Calculated properties

PBEsol run on B20 NiSi(001), 8.9 Å thin film finished: mean NN distance = 2.309 Å, film thickness (nucleus to nucleus) = 7.635 Å, smallest interatomic separation = 2.254 Å